{"formula": "β-Si3N4", "sg": "P63/m", "case": "defect pair of a carbon dopant on a silicon site and a phosphorus dopant on a silicon site, charge state 0, C1 symmetry", "xc": "PBEsol at r2SCAN's lattice", "minimum P-N bond distance at the defect site [Å]": 1.550, "mean separation of the defect's carbon atom from 3 neighbouring nitrogen atoms [Å]": 1.443}